First-principles data

Within r2SCAN meta-GGA, an O atom (bonded to 1 In and 2 Ga; 3.82 Å from the defect) at an O vacancy (charge +2; the missing O was bonded to 2 Ga and 1 Zn; nearest metals Zn at 1.7 Å, Ga at 2.6 Å, Ga at 2.8 Å, Ga at 3.6 Å and Ga at 3.7 Å) in low-density amorphous InGaZnO4 (5.24 g/cm³) (remark: not checked against measurements; a learned potential made the glass; includes a lasting rearrangement of the glass; without the cell's charged background, about 0.2 eV higher per unit of positive charge; with the core hole its sign may differ) is found to have an initial-state chemical shift of the O 1s binding energy from its mean in the defect-free film of 0.00 eV and an initial-state chemical shift of the O 1s XPS binding energy from the same atom's defect-free value of -0.17 eV. Within r2SCAN meta-GGA, an O atom (bonded to 4 In; 2.74 Å from the defect) at an O vacancy holding two H (charge +2; as one H on metal and a hydroxyl; the missing O was bonded to 4 In; nearest metals In at 2.1 Å, In at 2.2 Å, In at 2.3 Å, In at 2.7 Å and In at 3.6 Å) in amorphous In-Ga-Zn-O (In:Ga:Zn = 4:1:1) (remark: not checked against measurements; a learned potential made the glass; includes a lasting rearrangement of the glass; without the cell's charged background, about 0.2 eV higher per unit of positive charge; with the core hole its sign may differ) is found to have an initial-state chemical shift of the O 1s binding energy from its mean in the defect-free film of 0.66 eV and an initial-state chemical shift of the O 1s XPS binding energy from the same atom's defect-free value of -0.05 eV. Within r2SCAN meta-GGA, an O atom (bonded to 1 Ga and 3 Zn; 2.92 Å from the defect) at an O vacancy holding two H (charge 0; as two H on metals; the missing O was bonded to 4 Zn; nearest metals Zn at 1.9 Å, Zn at 2.0 Å, Zn at 2.1 Å, Zn at 2.1 Å and Zn at 3.7 Å) in amorphous In-Ga-Zn-O (In:Ga:Zn = 1:1:4) (remark: not checked against measurements; a learned potential made the glass; includes a lasting rearrangement of the glass; with the core hole its sign may differ) is found to have an initial-state chemical shift of the O 1s binding energy from its mean in the defect-free film of 0.12 eV and an initial-state chemical shift of the O 1s XPS binding energy from the same atom's defect-free value of 0.13 eV. Within r2SCAN meta-GGA, an O atom (bonded to 2 In and 1 Zn; 2.84 Å from the defect) at an O vacancy (charge 0; the missing O was bonded to 2 In and 2 Zn; nearest metals In at 1.7 Å, In at 2.2 Å, Zn at 2.2 Å, Zn at 2.6 Å and In at 3.4 Å) in amorphous In-Ga-Zn-O (In:Ga:Zn = 4:2:3) (remark: not checked against measurements; a learned potential made the glass; with the core hole its sign may differ) is found to have an initial-state chemical shift of the O 1s binding energy from its mean in the defect-free film of -0.21 eV and an initial-state chemical shift of the O 1s XPS binding energy from the same atom's defect-free value of 0.12 eV.